First-principles data

| Compound | Symmetry | Case | Method | Remark | Result |
|---|---|---|---|---|---|
| clean TiN(100) | - | reaction Ru(EtCp)2 → C14H17Ru* + H* (by C-H scission, on the surface's metal atoms; Ru(EtCp)2 = bis(ethylcyclopentadienyl)ruthenium) at a full inhibitor layer of hexamethyldisilazane (bound by SiMe3(NHSiMe3) → Si2C6H18N* + ½ H2; 1.7 per nm²), A = 1.78 nm², P = 10 Pa | transition-state theory on rev-vdW-DF2//r²SCAN+rVV10 | not checked against measurements; its electronic state is in doubt; with estimated vibrations | activation energy for reaction out of the adsorbed state from the Arrhenius equation at 250 °C 2.32 eV; log10(k/s⁻¹) from the adsorbed state at 250 °C -8.8; log k_b (base 10, backward reaction, s⁻¹) at 250 °C 8.0; base-10 logarithm of the reactive sticking coefficient, 250 °C -19.6 |
| beta-trisilicon tetranitride | - | N_Si, charge +2, Cs symmetry, local vibrational mode: the 2nd highest of 4 | RPBE at r²SCAN's lattice | may lie within the host's longitudinal optical band | harmonic vibrational frequency 1135 1/cm |
| α-cristobalite SiO2(101) with 4.9 F per nm², after replacing 2.5 O per nm² by 2 F each | - | 1.63 nm² cell | r²SCAN+rVV10 | from a provisional projection | mean ICOHP per F–Si bond, added F with 1 Si neighbours -9.09 eV; average covalent bond order ICOBI between F and Si for newly added F bonded to 1 Si 0.67 |
| interstitial H in amorphous In-Ga-Zn oxide (In:Ga:Zn = 3:1:1) | - | mean over sites | HISS + transition-state theory with r²SCAN prefactors | a learned potential made the glass; not checked against measurements; only 6 of 32 sites gave a value; a larger cell would probably lower r2SCAN's barrier at most sites | log10 of the hop rate (s⁻¹) for the lowest-barrier jump of metal-bound H to form a hydroxyl, charge state -1, 100 °C 1.9; log10 of the hop rate (s⁻¹) for the lowest-barrier jump of metal-bound H to form a hydroxyl, charge state -1, 250 °C 5.1; log10 of the hop rate (s⁻¹) for the lowest-barrier jump of metal-bound H to form a hydroxyl, charge state -1, 400 °C 7.0 |
| the reaction CH3C* → CH2C* + H* on Mo(321) | - | - | RPBE//rev-vdW-DF2 | - | intrinsic activation energy of the surface step, from the adsorbed reactant 0.29 eV |
| a-InGaZnO4 obtained at a quenching rate of 270 K ps⁻¹ | - | O atom (bonded to 1 In, 1 Ga and 1 Zn; to 2 In, 1 Ga and 1 Zn without the defect; 3.21 Å from the defect) at interstitial H (charge +1; as a hydroxyl; nearest metals Zn at 2.6 Å, Zn at 2.6 Å, Zn at 2.7 Å, In at 2.9 Å and Ga at 3.1 Å) | DFT (r2SCAN) | such values missed their lab check; a learned potential made the glass | ¹⁷O quadrupolar coupling constant C_Q 2.85 MHz; EFG asymmetry parameter η 0.82 |
| amorphous InGaZnO_x (In/Ga/Zn molar ratio 1/3/2) | - | O atom (neighbours Zn at 1.94 Å (which has 4 O), In at 2.05 Å (6 O), Zn at 2.07 Å (6 O), Zn at 2.14 Å (5 O)), quenched structure 2, no defects, broadening of 1 eV, energy axis shifted so the ZnO peak matches experiment | r²SCAN with a full core hole | such values missed their lab check; a learned potential made the glass | photon energy at which the O K-edge absorption cross section first reaches 0.25 Mb 531.81 eV; O K-edge XAS intensity-weighted average energy (IWAE, 528–548 eV) 538.47 eV; 1st peak energy in O K-XANES (of 3 peaks) 535.0 eV; energy of the 2nd of 3 peaks in the O K-edge XANES 539.2 eV; photon energy at the 3rd of 3 O K-edge absorption maxima 546.1 eV |
| copper (Cu) | Fm-3m, No. 225 | ledge along [011] on the (100)-oriented surface, unreconstructed, monatomic height | DFT-PBEsol | the same calculation in r2SCAN+rVV10 missed its lab check | line energy of an isolated step (extrapolated from terraces 3.8 to 13.9 Å wide) 63.7 meV/Å |
| nickel disilicide (NiSi2) | - | (221) slab, fluorite structure, unreconstructed, terrace ending in a whole Si-Ni-Si layer, vicinal to (111), third lowest-energy edge termination in PBEsol at midway chemical potentials, whose least coordinated atom is Si with 4 neighbours, with 1 more Si atom per period than the crystal and its terraces would have | LDA on rescaled PBEsol geometries | not checked against measurements | work function φ 5.01 eV |
| amorphous InGaZnO_x (In/Ga/Zn molar ratio 4/2/3) | - | O atom (of a hydroxyl; neighbours Zn at 2.12 Å (which has 5 O), In at 2.24 Å (6 O), In at 2.31 Å (6 O); H at 0.996 Å; 1.0 Å from the defect) at interstitial H (charge -1; as a hydroxyl; nearest metals In at 2.3 Å, In at 2.5 Å, Zn at 2.5 Å, In at 2.6 Å and In at 2.8 Å) | HSE06 on r²SCAN geometries | such values missed their lab check; a learned potential made the glass; metals trap two of the electrons, and in HSE06 such forms are almost never as stable as charge +1 | ¹⁷O quadrupolar coupling constant C_Q -4.16 MHz; EFG asymmetry parameter η 0.74 |
| gas-phase reaction SbF3 + H2O → SbF2(OH) + HF | - | - | ωB97M-V//PBE0-D3(BJ) | not checked against measurements | reaction enthalpy ΔH_r at T = 298 K 27.3 kJ/mol; ΔG_rxn at 298 K and 1 bar 27 kJ/mol; ΔG_rxn at 500 K and 1 bar 26 kJ/mol; ΔG_rxn at 700 K and 1 bar 24 kJ/mol |
| adsorbate-free Ru(0001) | - | C atom (bonded to 3 F and C; C-F 1.35 Å, C-C 1.52 Å) of intact adsorbed hexafluoroacetylacetone (enol), surface coverage 0.99 nm⁻² | r²SCAN ΔSCF on r²SCAN+rVV10 geometries | its lab check passed, but had no case like this | C 1s core-level binding energy relative to E_F (calibrated against one experimental peak) 291.10 eV |
| gas-phase reaction TiF4(OMe2) → TiF4 + Me2O | - | - | PBE0-D3(BJ) | not checked against measurements | bond-breaking enthalpy at 298 K 54.0 kJ/mol; entropy change of the reaction at 298 K and 1 bar 144 J/(mol K) |
| monoclinic zirconium(IV) oxide | P21/c, No. 14 | V_O–V_O pair, charge +1, spin 1/2, on the O site with 4 Zr at a mean 2.21 Å and the O site with 3 Zr at a mean 2.09 Å, about C1 symmetry, nucleus: Zr with 6 O at 2.05 to 2.18 Å, 4.14 Å from the atom with the most spin | DD-PBE0 on HSE06 geometries | - | N↑ − N↓ in the atom's Voronoi cell 0.177 electrons |
| D022 Al3Ti(112) with a flat, clean surface | - | primitive surface unit cell | DFT (r2SCAN) | - | first interlayer spacing relaxation (negative if contracted) -0.2 % |
| scandium-doped Hf0.5Zr0.5O2 in the polar Pca2_1 phase, Sc on 6.25% of cation sites with compensating V_O on 1.56% of O sites | - | biaxially strained (-1%) (001) film, one Hf15Zr15Sc2O63 special quasi-random supercell, monodomain state, direction 1 the long axis and direction 3 the polar axis, with P measured from fluorite | r²SCAN+rVV10 | not checked against measurements | clamped-film piezoelectric coefficient d33,f along the film normal -2.49 pm/V |